Calculated properties

compound	case	theory	work function φ [eV]
Sr2Pd2Ga	film with its surfaces parallel to the (100) planes, with a thickness of about 10 Å, orientation given in the ordered crystal's own axes	PBEsol	2.74